1. BN (F4̄3m), Cr atom occupying a B lattice site, charge +1, spin 1, about Td symmetry, nucleus: B with 4 N at 1.56 to 1.57 Å, 3.62 Å from the atom with the most spin, mean of 6 alike: PBEsol on HSE06 geometries isotropic hyperfine parameter a for ¹¹B 0.19 MHz, A_dip(¹¹B) (A∥ = A_iso + 2A_dip) 0.57 MHz, nuclear quadrupole coupling constant of ¹¹B -0.11 MHz, local spin population from Voronoi analysis 0.000 electrons